First-principles data

Formula & Symmetry & Theory & Result \\
\hline
FeGa & P4/mmm & r²SCAN & gain of a spin spiral over the lowest collinear order 0.0 meV per magnetic atom; twist of the spin spiral 0 ° per nm; angle from collinear of the spiral's nearest spins that turn 0.00 °; share of a twist's cost that competing couplings take away 55 % \\
MnFe8 & I4/mmm & r²SCAN & gain of a spin spiral over the lowest collinear order 0.0 meV per magnetic atom; share of a twist's cost that competing couplings take away 45 %; angle from collinear of the spiral's nearest spins that turn 0.00 °; twist of the spin spiral 0 ° per nm \\
MnCoGe & P4/nmm & r²SCAN & gain of a spin spiral over the lowest collinear order 0.0 meV per magnetic atom; twist of the spin spiral 0 ° per nm; angle from collinear of the spiral's nearest spins that turn 0.00 ° \\
Cu$_3$FeGa$_2$Rh$_2$O$_9$ & P-6m2 & r2SCAN+U & gain of a spin spiral over the lowest collinear order 20.6 meV per magnetic atom; twist of the spin spiral 779 ° per nm; period of the spin spiral 5 Å; angle from collinear of the spiral's nearest spins that turn 60 ° \\
MgV$_3$O$_4$ & Pm-3m & r2SCAN+U & gain of a spin spiral over the lowest collinear order 0.0 meV per magnetic atom; twist of the spin spiral 0 ° per nm; angle from collinear of the spiral's nearest spins that turn 0.00 ° \\
Ba4Ni2O12RuSc & R3m & r2SCAN+U & gain of a spin spiral over the lowest collinear order 1.4 meV per magnetic atom; twist of the spin spiral 209 ° per nm; period of the spin spiral 17 Å; angle from collinear of the spiral's nearest spins that turn 60 ° \\
Mn3In2Ga2Al2Te12 & Pmm2 & r2SCAN+rVV10 & gain of a spin spiral over the lowest collinear order 1.7 meV per magnetic atom; twist of the spin spiral 269 ° per nm; period of the spin spiral 13 Å \\
NaCu$_2$O$_2$ & C2/m & r2SCAN+U & gain of a spin spiral over the lowest collinear order 1.6 meV per magnetic atom; period of the spin spiral 17 Å; angle from collinear of the spiral's nearest spins that turn 62 °; twist of the spin spiral 213 ° per nm \\
Mn$_3$SiO$_8$ & Pmc2$_1$ & r2SCAN+U & gain of a spin spiral over the lowest collinear order 0.0 meV per magnetic atom; share of a twist's cost that competing couplings take away 20 %; angle from collinear of the spiral's nearest spins that turn 0.00 °; twist of the spin spiral 0 ° per nm \\
Co5Ga6 & Immm & r²SCAN & gain of a spin spiral over the lowest collinear order 0.0 meV per magnetic atom; angle from collinear of the spiral's nearest spins that turn 0.00 °; twist of the spin spiral 0 ° per nm \\
Cu3Re2O10 & R-3m & r2SCAN+U & gain of a spin spiral over the lowest collinear order 0.0 meV per magnetic atom; twist of the spin spiral 0 ° per nm; angle from collinear of the spiral's nearest spins that turn 0.00 ° \\
As1 F5 Mn1 Sr3 & P4/nmm & r2SCAN+U & gain of a spin spiral over the lowest collinear order 0.0 meV per magnetic atom; angle from collinear of the spiral's nearest spins that turn 0.00 °; twist of the spin spiral 0 ° per nm \\